Simulation summary

[PBE0@PBE] ordered In₀.₅Al₀.₅N (space group I-42d), (110) facet, 10.0 Å film: computed band gap = 2.80 eV [experimental value: In0.5Al0.5N (alloy, wurtzite, P63mc): optical gap 2.56 eV (film, sputtered on sapphire, degenerate n-type 10^20-10^21 cm-3, Burstein-Moss shifted)]
[LDA] ordered SnSb₂S₁.₅Te₂.₅ (space group Pm): computed band gap = 0.00 eV